First-principles data

crystal & symmetry & method & result & lab value \\
\hline
PtCo & Cmcm & r2SCAN & μ$_{0M}$ 1.10 T; degree of spin polarisation at the Fermi energy -58 % & PtCo (L1_0, P4/mmm): saturation magnetisation = 1.01 T (298 K) \\
C26H32Cl2MnN4O2 & P-1 & r2SCAN+rVV10 & 2p orbital population per C atom (occupied states) 2.8; mean energy of the filled carbon 2p states measured from the valence band edge -5.75 eV; 2p orbital population per O atom (occupied states) 5.1; mean energy of the filled oxygen 2p states measured from the valence band edge -5.94 eV; 3p orbital population per Cl atom (occupied states) 5.7; mean energy of the filled chlorine 3p states measured from the valence band edge -2.80 eV & - \\
AgIrBa$_{4}$ & C2/c & r2SCAN & Ba 5d partial density of states at the Fermi level per eV per Ba atom 0.39; Ir 5d partial density of states at the Fermi level per eV per Ir atom 0.11; Ag 4d partial density of states at the Fermi level per eV per Ag atom 0.010 & - \\
AgCu$_{3}$Pd$_{2}$ & P4/mmm & r2SCAN & optical reflectivity R at 450 nm 55 %; optical reflectivity R at 550 nm 62 %; optical reflectivity R at 633 nm 65 %; optical reflectivity R at 650 nm 65 % & - \\